Simulation summary

a-Ge–As–Sb–S (6 at.% Ge, 14 at.% As, 16 at.% Sb and 64 at.% S) by r2SCAN+rVV10 (remark: a learned potential made the glass) => mass per unit volume 3.383 g/cc, elastic modulus (E) 18.2 GPa, mean coordination number 2.47, mean bond distance 2.351 Å, energy of formation -0.154 eV atom⁻¹
a-Ge–Te–S (13 at.% Ge, 60 at.% Te and 27 at.% S) by r2SCAN with HSE06's shift (remark: a learned potential made the glass) => refractive index (1550 nm) 3.975
a-Si-Al-Sr-O-N (cation ratio Si:Al:Sr = 62:32:6, N/(N+O) = 0.53) by r2SCAN+rVV10 (remark: a learned potential made the glass) => mass per unit volume 3.080 g/cc, elastic modulus (E) 173 GPa, average cation coordination 4.32, mean bond distance 1.853 Å, energy of formation -2.00 eV atom⁻¹
a-Ge–As–Te–Se (25 at.% Ge, 14 at.% As, 33 at.% Te and 28 at.% Se) by r2SCAN+rVV10 (remark: a learned potential made the glass) => mass per unit volume 4.815 g/cc, elastic modulus (E) 17.3 GPa, mean coordination number 2.64, mean bond distance 2.527 Å, energy of formation -0.0324 eV atom⁻¹